{"formula": "Zn solute at the (11-23)[1-100] symmetrical tilt grain boundary in hcp Ru", "case": "solute coverage of one atom per 0.83 nm²", "xc": "RPBE", "remark": "the same calculation in r2SCAN missed its lab check", "segregation energy from a substitutional site in bulk Ru (negative if bound) (most stable site) [eV]": -0.90}